rock salt indium(III) arsenide, Ge dopant on an In site, substituted fraction x = 1/16; r²SCAN; density of states within about 0.4 eV of the Fermi level: 0.522 states/eV per atom
monoclinic Ta4WC2N3 in Cm; HSE06; density of states within about 0.4 eV of the Fermi level: 0.278 states/eV per atom
TaSn3S6Se2, neutral vacancy on the S sublattice (site 6 of 6) in a sheet, cell size N_atoms = 36; EV93; density of states within about 0.4 eV of the Fermi level: 0.245 states/eV per atom
Ca2Pt4Zn3Sn in P-4m2, neutral Ca vacancy, 30-atom cell; r²SCAN; density of states within about 0.4 eV of the Fermi level: 0.341 states/eV per atom
monoclinic Zr2VCo2Cu in C2/m; HSE12s; density of states within about 0.4 eV of the Fermi level: 0.547 states/eV per atom; shear modulus (Hill average): 74.04 GPa; Young's modulus (Hill average): 191.8 GPa; Poisson's ratio (Hill average): 0.295; longitudinal speed of sound in a polycrystal: 5.679 km/s; transverse speed of sound in a polycrystal: 3.062 km/s
SrNi2Si2N in I4/mmm, Ba substituting for Sr, 1 in 5; PBEsol; density of states within about 0.4 eV of the Fermi level: 0.362 states/eV per atom
V3Cr4 in R-3; HSE06; density of states within about 0.4 eV of the Fermi level: 0.626 states/eV per atom
Ruddlesden-Popper K3Cu2F7, neutral vacancy on the K sublattice (12-fold site), cell size N_atoms = 24; r²SCAN+rVV10; density of states within about 0.4 eV of the Fermi level: 0.147 states/eV per atom; spin polarisation near the Fermi level: -97.88 %; net spin moment of the cell: 5 μB; largest spin moment on one atom: 0.928 μB
Ca2Rh4InGa3 in P-4m2, neutral Rh-on-Ga antisite (5-fold site), 30-atom cell; r²SCAN+SOC; density of states within about 0.4 eV of the Fermi level: 0.497 states/eV per atom
cubic NbRuCo4 in F-43m, Al dopant on a Co site, substituted fraction x = 1/16; N12; density of states within about 0.4 eV of the Fermi level: 1.421 states/eV per atom; spin polarisation near the Fermi level: -38.43 %; net spin moment of the cell: 19.86 μB; largest spin moment on one atom: 1.297 μB
Mn2AlB2 MAB phase in Cmmm, Mg substituting for Al, 1 in 5; HSEsol; density of states within about 0.4 eV of the Fermi level: 0.237 states/eV per atom; spin polarisation near the Fermi level: -37.54 %; net spin moment of the cell: 26.97 μB; largest spin moment on one atom: 2.848 μB
rhombohedral Zr2TiMoC4 in R3m, B dopant on a C site (next to 3 Mo and 3 Zr), substituted fraction x = 1/16; r²SCAN; density of states within about 0.4 eV of the Fermi level: 0.248 states/eV per atom
orthorhombic Sc2Pt5Ge in Pbam, Au dopant on a Pt site (site 2 of 3), 10% Au substitution; r²SCAN; density of states within about 0.4 eV of the Fermi level: 0.431 states/eV per atom
rhombohedral VZn3Ga3 in R-3m, neutral antisite Zn on the vanadium sublattice, cell size N_atoms = 28; r²SCAN; density of states within about 0.4 eV of the Fermi level: 0.290 states/eV per atom
tetragonal PdNiCuGa in I-4m2, Si dopant on a Ga site, substituted fraction x = 1/8; PBEsol; density of states within about 0.4 eV of the Fermi level: 0.344 states/eV per atom
TiW2Mo4Al in R-3m, neutral Al-on-Ti antisite, 32-atom cell; SG4; density of states within about 0.4 eV of the Fermi level: 0.843 states/eV per atom